crystal  space group  system  theory  remark  result
Sc<sub>4</sub>Ru<sub>3</sub>Ga  R-3m  -  HSEsol  -  density of states N(E) averaged over approximately E<sub>F</sub> ± 0.2 eV 0.442 states/eV per atom
Au<sub>8</sub>Sn  I4/mmm  (110) surface, 12.5 Å thick layer  r²SCAN  -  density of states N(E) averaged over approximately E<sub>F</sub> ± 0.2 eV 0.328 states/eV per atom
Zr<sub>3</sub>N<sub>2</sub>  Immm  -  r²SCAN+SOC  -  density of states N(E) averaged over approximately E<sub>F</sub> ± 0.2 eV 0.400 states/eV per atom
Zr2TaGe6  C222  -  r²SCAN  -  density of states N(E) averaged over approximately E<sub>F</sub> ± 0.2 eV 0.277 states/eV per atom
V<sub>2</sub>WSi<sub>2</sub>  -  (100)-oriented slab, about 10 Å thick, orientation given in the ordered crystal's axes, with niobium in place of the outermost vanadium  r²SCAN  -  density of states N(E) averaged over approximately E<sub>F</sub> ± 0.2 eV 0.635 states/eV per atom
MgRuCoGe  F-43m  (110) surface, 6.3 Å thick layer  r²SCAN  doubtful: the cells may be in different spin or electronic states, so their differences needn't come from the stated change  density of states N(E) averaged over approximately E<sub>F</sub> ± 0.2 eV 0.546 states/eV per atom
NbRuNiAl  I-4m2  (100) surface, 8.0 Å film  r²SCAN+rVV10  -  density of states N(E) averaged over approximately E<sub>F</sub> ± 0.2 eV 0.772 states/eV per atom
Sr<sub>2</sub>Ca  I4/mmm  (110) surface, 5.8 Å thick layer  AM05  -  density of states N(E) averaged over approximately E<sub>F</sub> ± 0.2 eV 1.313 states/eV per atom
V<sub>3</sub>P  I-4  (100) surface, 11.6 Å thick layer  r²SCAN  -  density of states N(E) averaged over approximately E<sub>F</sub> ± 0.2 eV 0.767 states/eV per atom
SrZnGa<sub>2</sub>  Cmcm  (001) surface, 6.7 Å thick layer  r²SCAN+SOC  doubtful  density of states N(E) averaged over approximately E<sub>F</sub> ± 0.2 eV 0.375 states/eV per atom
Ca3Y  P4/nmm  -  r²SCAN  -  density of states N(E) averaged over approximately E<sub>F</sub> ± 0.2 eV 1.270 states/eV per atom
LaFe2Si  R3m  (11-20) surface, 3.9 Å film  HSE  -  density of states N(E) averaged over approximately E<sub>F</sub> ± 0.2 eV 0.223 states/eV per atom; spin polarization near the Fermi level -73.90 %; maximum atom-resolved spin moment 2.897 μ_B